formula, symmetry, case, functional, q_Bader(Zn) [e], μ(Zn) [μB], relaxation volume [Å^3], nearest Zn–N separation [Å], nearest Zn–Ti separation [Å], nearest Zn–Ta separation [Å]
TiTaN2, "I41/amd, no. 141", "Zn interstitial defect (Zn(i)), alloy with an ordered atomic arrangement", r²SCAN, 0.86, 0, 20.7, 1.87, 2.26, 2.42